When the K interstitial (Kᵢ) in ZB gallium monoarsenide is calculated with DFT-r2SCAN, the potassium Bader net charge at a total defect charge of +1 is 0.60 e.
We ran transition-state theory on HSE06-D3(BJ)//r²SCAN+rVV10 on the reaction Te (adatom) + P (top layer) → Te (top layer) + P (adatom) (an adatom's exchange into the top layer) on clean GaP (110) facet (1.25 nm² supercell) (remark: not checked against measurements; a lower path may exist) and found that its log10(k/s⁻¹) at 400 °C is -1.8, its log10(k/s⁻¹) at 550 °C is 0.9 and its log10(k/s⁻¹) at 700 °C is 2.8.
When pentakis(dimethylamido)tantalum adsorbed on a full inhibitor layer of acetic acid (bound by AcOH → C2H3O2* + ½ H2; 6.7 per nm²), less one molecule per cell, on bare Cu(111) (1.48 nm² cell) is calculated with r²SCAN+rVV10, the minimum distance between hydrogen atoms of the molecule and hydrogen atoms of the inhibitors is 2.06 Å, the z(Ta, precursor) − z(top heavy atom, undisturbed layer) is 3.0 Å and the Q_Bader(adsorbate) is 0.01 e.
When the surface reaction CH₂CH₂I_ads → CH₂CHI_ads + H_ads on single-crystal Ir(111) is calculated with r²SCAN+rVV10//rev-vdW-DF2 (remark: the same calculation in rev-vdW-DF2 missed its lab check), the energy barrier for the surface reaction from the adsorbed initial state is 1.28 eV.
When a vacancy on N's site in alpha-gallium mononitride (charge state +1, free-carrier scattering neglected, defect concentration 1 × 10²⁰ cm⁻³, directionally averaged) is calculated with r²SCAN + T-matrix and Boltzmann transport (remark: this method missed its lab check on dopants that give free carriers; the defect's scattering is probably a little low; a lower structure may have been missed; this charge state may not be the stable one), the κph at T = 200 K is 134 W/mK, the κph at T = 400 K is 74.4 W/mK and the κph at T = 600 K is 54.7 W/mK.
We ran DFT-r2SCAN on an O atom (bonded to 3 Ga; 2.57 Å from the defect) at an O vacancy (charge 0; the missing O was bonded to 4 Ga; nearest metals Ga at 1.8 Å, Ga at 2.1 Å, Ga at 2.3 Å, Ga at 2.3 Å and Ga at 3.2 Å) in amorphous indium-gallium oxide (1:2 In:Ga) (remark: such values missed their lab check; a learned potential made the glass) and found that its ¹⁷O QCC (C_Q) is 6.27 MHz and its asymmetry ηQ of the quadrupole coupling tensor is 0.02.
We ran scalar-relativistic ωB97M-V on an isolated pair of neutral Na and W atoms (lowest electronic state found, head-on collision, by centre-of-mass energy) (remark: not checked against measurements; lacks spin-orbit coupling, which matters here) and found that its distance of closest approach at 1 eV is 2.049 Å, its distance of closest approach at 3 eV is 1.861 Å, its distance of closest approach at 10 eV is 1.567 Å, its distance of closest approach at 30 eV is 1.283 Å and its distance of closest approach at 100 eV is 0.988 Å.
We ran LAK on r²SCAN geometries on an O atom (bonded to 4 Zn; 3.84 Å from the defect) at interstitial H (charge +1; as a hydroxyl; nearest metals Zn at 2.4 Å, Zn at 2.4 Å, Zn at 2.4 Å, Zn at 2.5 Å and Zn at 2.5 Å) in amorphous In-Zn oxide (In:Zn = 1:5) (remark: such values missed their lab check; a learned potential made the glass) and found that its ¹⁷O QCC (C_Q) is 2.61 MHz.